DFT results

According to r²SCAN, an O atom (bonded to 2 Ga and 2 Zn; 2.68 Å from the defect) at interstitial H (charge -1; as H on metal; nearest metals Ga at 1.7 Å, Zn at 1.8 Å, Ga at 2.2 Å, Zn at 3.0 Å and Ga at 3.1 Å) in amorphous Ga-Zn-O with Ga:Zn = 2:1 (remark: not checked against measurements; a learned potential made the glass; usually not the lowest form at this charge; without the cell's charged background, about 0.2 eV higher per unit of positive charge; with the core hole its sign may differ) has an initial-state O 1s binding energy relative to the average for oxygen in the defect-free film of -0.19 eV and a change in the atom's initial-state O 1s binding energy on introducing the defect of -0.11 eV.
According to r²SCAN, an O atom (bonded to 2 Ga and 1 Zn; 3.24 Å from the defect) at an O vacancy with one H 4.0 Å away (charge -1; as H on metal; the missing O was bonded to 2 In and 1 Ga; the metals nearest to the vacant site are Zn at 1.7 Å, In at 2.0 Å, In at 2.5 Å, Zn at 3.0 Å and Ga at 3.5 Å) in amorphous InGaZnO4 (cooled at 270 K/ps) (remark: not checked against measurements; a learned potential made the glass; it may ionize in a larger cell; metals trap two of the electrons, and in HSE06 such forms are almost never as stable as charge +1; without the cell's charged background, about 0.2 eV higher per unit of positive charge; with the core hole its sign may differ) has an initial-state O 1s binding energy relative to the average for oxygen in the defect-free film of -0.13 eV and a change in the atom's initial-state O 1s binding energy on introducing the defect of 0.10 eV.
At the r²SCAN level, an O atom (bonded to 1 In and 2 Ga; 3.91 Å from the defect) at interstitial H (charge -1; as a hydroxyl; nearest metals Ga at 2.4 Å, In at 2.7 Å, Ga at 2.8 Å, Ga at 3.0 Å and Ga at 3.0 Å) in amorphous In-Ga-Zn oxide (In:Ga:Zn = 3:2:1) (remark: not checked against measurements; a learned potential made the glass; metals trap two of the electrons, and in HSE06 such forms are almost never as stable as charge +1; without the cell's charged background, about 0.2 eV higher per unit of positive charge; with the core hole its sign may differ) shows an initial-state O 1s binding energy relative to the average for oxygen in the defect-free film of -0.17 eV and a change in the atom's initial-state O 1s binding energy on introducing the defect of -0.24 eV.
According to r²SCAN, an O atom (bonded to 1 Ga and 2 Zn; 3.17 Å from the defect) at interstitial H (charge +1; as a hydroxyl; nearest metals Ga at 2.4 Å, Zn at 2.4 Å, Ga at 3.0 Å, Zn at 3.1 Å and Zn at 3.5 Å) in amorphous Ga-Zn-O with Ga:Zn = 1:1 (remark: not checked against measurements; a learned potential made the glass; without the cell's charged background, about 0.2 eV higher per unit of positive charge; with the core hole its sign may differ) has an initial-state O 1s binding energy relative to the average for oxygen in the defect-free film of -0.03 eV and a change in the atom's initial-state O 1s binding energy on introducing the defect of -0.01 eV.
At the r²SCAN level, an O atom (bonded to 1 In and 3 Ga; to 3 Ga without the defect; 2.42 Å from the defect) at an O vacancy holding one H (charge +1; as H on metal; the missing O was bonded to 1 In and 2 Ga; nearest metals Ga at 1.8 Å, Ga at 1.9 Å, In at 2.1 Å, Ga at 3.0 Å and Ga at 3.3 Å) in amorphous In-Ga-O with In:Ga = 1:2 (remark: not checked against measurements; a learned potential made the glass; without the cell's charged background, about 0.2 eV higher per unit of positive charge; with the core hole its sign may differ) shows an initial-state O 1s binding energy relative to the average for oxygen in the defect-free film of 1.56 eV and a change in the atom's initial-state O 1s binding energy on introducing the defect of 0.81 eV.
At the r²SCAN level, an O atom (bonded to 2 In, 1 Ga and 1 Zn; 2.99 Å from the defect) at an O vacancy with two H 2.2 and 4.7 Å away (charge +2; as one H on metal and a hydroxyl; the missing O was bonded to 2 In, 1 Ga and 1 Zn; the metals nearest to the vacant site are Zn at 2.0 Å, Ga at 2.1 Å, In at 2.5 Å, In at 2.9 Å and Ga at 3.2 Å) in amorphous 1:2:1 indium-gallium-zinc oxide (remark: not checked against measurements; a learned potential made the glass; without the cell's charged background, about 0.2 eV higher per unit of positive charge; with the core hole its sign may differ) shows an initial-state O 1s binding energy relative to the average for oxygen in the defect-free film of -0.08 eV and a change in the atom's initial-state O 1s binding energy on introducing the defect of -0.16 eV.
At the r²SCAN level, an O atom (bonded to 1 In and 3 Zn; 2.75 Å from the defect) at interstitial H (charge -1; as a hydroxyl; nearest metals Zn at 2.3 Å, Zn at 2.4 Å, Zn at 2.4 Å, In at 2.7 Å and Zn at 2.8 Å) in amorphous In-Zn oxide (In:Zn = 1:3) (remark: not checked against measurements; a learned potential made the glass; it may ionize in a larger cell; metals trap two of the electrons, and in HSE06 such forms are almost never as stable as charge +1; includes a lasting rearrangement of the glass; without the cell's charged background, about 0.2 eV higher per unit of positive charge; with the core hole its sign may differ) shows an initial-state O 1s binding energy relative to the average for oxygen in the defect-free film of -0.28 eV and a change in the atom's initial-state O 1s binding energy on introducing the defect of -0.24 eV.
According to r²SCAN, an O atom (bonded to 4 In; 3.55 Å from the defect) at an O vacancy (charge +2; the missing O was bonded to 3 In and 1 Zn; nearest metals In at 2.2 Å, In at 2.3 Å, Zn at 2.7 Å, In at 2.7 Å and In at 3.4 Å) in amorphous In-Zn-O with In:Zn = 5:1 (remark: not checked against measurements; a learned potential made the glass; without the cell's charged background, about 0.2 eV higher per unit of positive charge; with the core hole its sign may differ) has an initial-state O 1s binding energy relative to the average for oxygen in the defect-free film of 0.47 eV and a change in the atom's initial-state O 1s binding energy on introducing the defect of -0.22 eV.
According to r²SCAN, an O atom (bonded to 1 Ga and 2 Zn; 3.01 Å from the defect) at interstitial H (charge +1; as a hydroxyl; nearest metals Ga at 2.6 Å, Zn at 2.6 Å, In at 2.7 Å, In at 2.7 Å and In at 2.7 Å) in amorphous 2:3:1 indium-gallium-zinc oxide (remark: not checked against measurements; a learned potential made the glass; the structure isn't a minimum in HSE06; includes a lasting rearrangement of the glass; without the cell's charged background, about 0.2 eV higher per unit of positive charge; with the core hole its sign may differ) has an initial-state O 1s binding energy relative to the average for oxygen in the defect-free film of -0.59 eV and a change in the atom's initial-state O 1s binding energy on introducing the defect of 0.23 eV.
At the r²SCAN level, an O atom (of a hydroxyl; neighbours Zn at 2.06 Å (which has 4 O), Zn at 2.18 Å (4 O), In at 2.35 Å (6 O); H at 0.969 Å; 0.97 Å from the defect) at an O vacancy holding two H (charge +2; as one H on metal and a hydroxyl; the missing O was bonded to 3 In and 1 Zn; nearest metals In at 2.1 Å, In at 2.3 Å, Zn at 2.3 Å, In at 2.6 Å and Ga at 3.3 Å) in amorphous 4:1:1 indium-gallium-zinc oxide (remark: not checked against measurements; a learned potential made the glass; without the cell's charged background, about 0.2 eV higher per unit of positive charge; with the core hole its sign may differ) shows an initial-state O 1s binding energy relative to the average for oxygen in the defect-free film of 1.25 eV and a change in the atom's initial-state O 1s binding energy on introducing the defect of 1.99 eV.
At the r²SCAN level, an O atom (bonded to 3 In and 1 Ga; 3.03 Å from the defect) at an O vacancy (charge 0; the missing O was bonded to 4 In; nearest metals In at 1.7 Å, In at 2.3 Å, In at 2.6 Å, In at 2.7 Å and Ga at 2.9 Å) in amorphous In-Ga-O with In:Ga = 3:1 (remark: not checked against measurements; a learned potential made the glass; it may ionize in a larger cell; with the core hole its sign may differ) shows an initial-state O 1s binding energy relative to the average for oxygen in the defect-free film of 0.01 eV and a change in the atom's initial-state O 1s binding energy on introducing the defect of 0.21 eV.
At the r²SCAN level, an O atom (bonded to 1 In, 1 Ga and 1 Zn; 3.74 Å from the defect) at an O vacancy (charge 0; the missing O was bonded to 1 In and 2 Ga; nearest metals Ga at 1.3 Å, In at 1.9 Å, Ga at 2.0 Å, Zn at 3.3 Å and Ga at 3.4 Å) in amorphous In-Ga-Zn oxide (In:Ga:Zn = 1:4:1) (remark: not checked against measurements; a learned potential made the glass; with the core hole its sign may differ) shows an initial-state O 1s binding energy relative to the average for oxygen in the defect-free film of -0.57 eV and a change in the atom's initial-state O 1s binding energy on introducing the defect of -0.07 eV.